crystal	space group	case	theory	remark	result
a-InGaZnO (In:Ga:Zn = 1:1:4)	-	Zn atom (with a share of the trapped electrons; neighbours O at 2.03, 2.03 and 2.04 Å; nearest metal Zn at 2.67 Å; 1.66 Å from the defect) at an O vacancy with one H 3.4 Å away (charge -1; as H on metal; the missing O was bonded to 1 Ga and 2 Zn; the metals nearest to the vacant site are Zn at 1.6 Å, Zn at 1.7 Å, Zn at 2.1 Å, Zn at 2.2 Å and Zn at 3.3 Å)	HSE06 on r2SCAN geometries	such values missed their lab check; a learned potential made the glass; it may ionize in a larger cell; metals trap two of the electrons, and in HSE06 such forms are almost never as stable as charge +1; includes a lasting rearrangement of the glass	⁶⁷Zn quadrupole coupling C_Q (eQV_zz/h) 19.2 MHz; EFG asymmetry parameter η 0.14
near-interfacial V_O defect with one S atom added, a-HfO2 on a-SiO2	-	d_int = 1.2 Å (in a-HfO2, from interface #1)	r2SCAN meta-GGA	one site in one model; a nearby site is lower; a lower state of another sort isn't counted; a lower structure may be missing; includes a wider rearrangement of the stack; not checked against measurements	ΔE_pass vs. orthorhombic S8 (exothermic < 0), EF at midgap of a-HfO2 -1.65 eV; energy change on passivating with H2S and liberating H2 (negative if exothermic), EF at mid-gap of amorphous HfO2 -1.37 eV
solid Mn(C4H11NO)(acac)2 (C4H11NO has SMILES CN(C)CCO)	-	molecular crystal, space group P-1, 2 formula units per primitive cell	r2SCAN+rVV10//rev-vdW-DF2	the same calculation in rev-vdW-DF2 missed its lab check on differences between like compounds	magnitude of the static lattice energy (vibrations neglected) 164.0 kJ/mol; Δ_subH at 298 K 160.4 kJ/mol
a Ge dangling bond (backed by three O) near the interface of nitrided GeO2 on Ge(001)	-	5.1 Å into the amorphous GeO2 from interface 1, total charge 0, reaction: Ge• + H2O → Ge-OH + H	r2SCAN meta-GGA	one path at one site in one model; the released atom ends up bonded, not free; only H's modes are counted; not checked against measurements	ΔZPE of the forward barrier for H -0.203 eV; zero-point energy correction to the forward activation energy, with deuterium -0.144 eV; zero-point shift of the backward barrier, protium -0.071 eV; ΔE_ZPE,rev (D) -0.050 eV; ΔZPE of reaction for H -0.132 eV; zero-point energy correction to the reaction energy, with deuterium -0.093 eV
O vacancy with extra F near the As-terminated In0.5Ga0.5As(001)/Al2O3 interface	-	a-Al2O3 region, 1.8 Å from interface 1 (top face of As-terminated In0.5Ga0.5As(001) facing Al2O3)	HSE06 hybrid DFT	one site in one model; the glass itself may hold the carrier; this method missed its lab check	trap energy ET − EV for the +1/-1 transition, with respect to the In0.5Ga0.5As valence band 0.49 eV
amorphous GaZnO_x (Ga/Zn = 1/2)	-	O atom (bonded to 2 Ga and 1 Zn; 3.83 Å from the defect) at an O vacancy (charge +2; the missing O was bonded to 4 Zn; nearest metals Zn at 2.2 Å, Zn at 2.6 Å, Zn at 2.8 Å, Ga at 3.1 Å and Zn at 3.3 Å)	r2SCAN meta-GGA	such values missed their lab check; a learned potential made the glass; includes a lasting rearrangement of the glass	¹⁷O quadrupolar coupling constant C_Q 4.95 MHz; EFG asymmetry parameter η 0.36
the reaction HI* → H* + I* on Ni/Si-terminated NiSi(111) precovered with 6.0 I per nm²	-	1.16 nm² cell	harmonic transition-state theory on r2SCAN+rVV10//rev-vdW-DF2	the same calculation in rev-vdW-DF2 missed its lab check on clean surfaces' barriers; an adsorbed state may be short-lived	log10 k_fwd (s⁻¹) at 200 °C 5.0; log10 k_fwd (s⁻¹) at 300 °C 6.3; log10 k_fwd (s⁻¹) at 400 °C 7.2
amorphous InZnO_x (In/Zn = 1/3)	-	H atom (neighbours Zn at 1.62 Å (which has 3 O), Zn at 1.93 Å (4 O), In at 2.22 Å (5 O); nearest O at 2.37 and 2.77 Å) at interstitial H (charge -1; as H on metal; nearest metals Zn at 1.6 Å, Zn at 1.9 Å, In at 2.2 Å, Zn at 3.0 Å and Zn at 3.1 Å)	HSE06 on r2SCAN geometries	such values missed their lab check, which had only other elements; a learned potential made the glass; usually not the lowest form at this charge	²H NMR quadrupolar coupling parameter C_Q 0.060 MHz; EFG asymmetry parameter η 0.45
amorphous In-Zn oxide (In:Zn = 2:1)	-	O atom (neighbours Zn at 2.01 Å (which has 5 O), In at 2.10 Å (6 O), In at 2.18 Å (6 O), In at 2.23 Å (6 O)), defect-free, quenched sample 4, 1 eV broadening, energy scale calibrated to ZnO's measured peak	r2SCAN with half a core hole	not checked against measurements; a learned potential made the glass	cross section at the 1st of 2 maxima in the O K-edge NEXAFS spectrum 0.78 Mb; oxygen K-edge photoabsorption cross section at peak 2 of 2 1.15 Mb
gaseous V(NCO)4⁻	-	triplet, anion of: tetrakis(isocyanato)vanadium	r2SCAN-D4//ωB97X-D3(BJ)	the singlet is spin-contaminated, so the true gap is probably about twice this	E(singlet) − E(triplet) 0.60 eV
diamond cubic silicon	-	Li–Au defect pair (Li_i–Au_Si), trigonal C_3v center, charge q = 0	PBEsol at r2SCAN's lattice	the ground state's spin is unsure	average Li–Si bond length (3 bonds of the defect Li, 64-site supercell, single k-point) 2.459 Å
carbon	Fd-3m, no. 227	interstitial B atom, total magnetic moment 0 μB for q = +1 and 1 μB for q = 0, metastable configuration at q = +1	DD-r2SCAN	such values missed their lab check	lattice relaxation energy in charge state +1, starting from the relaxed structure of charge state 0 0.13 eV; Huang–Rhys factor on the q = +1 potential energy surface, starting from the q = 0 structure 1.4; effective harmonic phonon energy of the q = +1 potential energy curve in the +1/0 configuration coordinate diagram 88 meV; lattice relaxation energy in charge state 0, starting from the relaxed structure of charge state +1 0.13 eV; Huang–Rhys factor on the q = 0 potential energy surface, starting from the q = +1 structure 1.4; effective harmonic phonon energy of the q = 0 potential energy curve in the +1/0 configuration coordinate diagram 87 meV
Mo3Al	Pm-3n	C trapped at a vacancy of Al, C next to 6 Mo	r2SCAN meta-GGA	-	energy quantum of the softest of the three localised carbon vibrations with the host held fixed 31 meV; intermediate ħω of the three localized C modes in a rigid host lattice 31 meV; highest vibrational mode energy ħω of C (host atoms fixed) 35 meV
gaseous Co(NH2)(chd)	-	name: amido(1,3-cyclohexadiene)cobalt	G0W0@ωB97X-D3(BJ)//ωB97X-D3(BJ)	not checked against measurements; a ground state's spin is unsure	electron binding energy of occupied level 1, numbered downward from the highest with degenerate levels taken together 7.1 eV; electron binding energy of occupied level 2, numbered downward from the highest with degenerate levels taken together 7.2 eV; electron binding energy of occupied level 3, numbered downward from the highest with degenerate levels taken together 7.6 eV; electron binding energy of occupied level 4, numbered downward from the highest with degenerate levels taken together 8.0 eV; electron binding energy of occupied level 5, numbered downward from the highest with degenerate levels taken together 8.1 eV; electron binding energy of occupied level 6, numbered downward from the highest with degenerate levels taken together 8.6 eV
beta-silicon nitride	-	P–B defect pair (P_Si–B_Si), charge +1, C1 symmetry, local vibrational mode: the 2nd highest of 2 found about its light atoms, in a phonon gap	HSE06 at r2SCAN's lattice	its lab check passed, but had no case like this; the defect has a further local mode, which wasn't calculated; may lie within the host's longitudinal optical band	harmonic frequency calculated in the 84-atom host supercell with one k-point 773 cm^-1
the aqueous cleavage of the Si-H bond of SiH2(SiH3)-H (a cluster model of silicon) by HF2⁻ with NH4⁺	-	3 further explicit waters, etchant at 1 mol/L, its parts already together, associative path	ωB97M-V/SMD//B3LYP-D4	this method missed its lab check	Δ‡G at 25 °C (greatest increase from the reactants or any preceding local minimum) 76.0 kJ/mol; log10 of the pseudo-first-order Eyring rate constant per bond in s⁻¹ at 25 °C and 1 mol/L preassociated etchant -0.5
polar orthorhombic (Pca21) ZrO2 with Mg on 6.25% of the cation sites and W on 6.25% of the cation sites	-	stress-free, one quasi-random Zr28Mg2W2O64 cell	r2SCAN+rVV10	-	mean qB(Mg) 1.78 e; mean qB(Zr) 2.69 e; mean qB(W) 3.14 e; mean qB(O) -1.33 e
gallium aluminum antimonide GaAlSb2	P-4m2, no. 115	Be on the Ga site, ordered compound, μi set to the pure elements	HSE06 hybrid DFT	not checked against measurements	formation energy with the Fermi level at midgap 0.51 eV; equilibrium charge state for a mid-gap Fermi level -1 e; defect formation energy at the valence band maximum (q = -1) 1.06 eV
a-InGaZnO (In:Ga:Zn = 1:4:1)	-	Zn atom (bonded to 5 O; 3.14 Å from the defect) at an O vacancy (charge 0; the missing O was bonded to 1 In, 2 Ga and 1 Zn; nearest metals Ga at 1.5 Å, Zn at 1.8 Å, In at 2.3 Å, Ga at 2.8 Å and Zn at 3.1 Å)	r2SCAN meta-GGA	such values missed their lab check; a learned potential made the glass	⁶⁷Zn quadrupole coupling C_Q (eQV_zz/h) -19.5 MHz; EFG asymmetry parameter η 0.26
amorphous InZnO_x (In/Zn = 5/1)	-	In atom (bonded to 5 O at 2.09 to 2.25 Å), defect-free, melt-quenched sample 6	HSE06 on r2SCAN geometries	such values missed their lab check, which had only other elements; a learned potential made the glass	C_Q(¹¹⁵In) 261 MHz
gas-phase reaction NbCl5 + CH3SH → Nb(CH3S)Cl4 + HCl	-	-	ωB97X-D3(BJ)	-	r_Nb–S (new bond in product 1) 2.33 Å; MBO(Nb–S) for the new bond in the first product 1.29; Hirshfeld charge q(Nb) in the first product 0.69 e; distance between the newly bonded H and Cl atoms in the second product 1.28 Å; Mayer bond order (MBO) of the newly formed H–Cl bond in the second product 0.99
zincblende aluminium phosphide	F-43m, no. 216	La on the Al site, uncharged defects at 1E20/cm3, 300 K, relaxation-time approx.	HSE06 (partly with r2SCAN force constants) + T-matrix and Boltzmann transport	the same calculation in r2SCAN missed its lab check; from a small supercell, whose images affect the defect strongly	phonon frequency at 50% cumulative lattice thermal conductivity 4.2 THz; phonon MFP Λ at κ_cum/κL = 50% 69 nm
titanium monocarbide	Fm-3m, no. 225	K on the Ti site	RPBE on r2SCAN geometries	not checked against measurements	K impurity formation energy, referenced to bulk K and bulk Ti 11.54 eV
gaseous GaH(OH2)	-	name: aquahydridogallium	binary-encounter-Bethe (BEB) theory on G0W0 levels//ωB97X-D3(BJ)	this method missed its lab check	peak value of the total electron ionisation cross-section Q_ion 7.05 Å²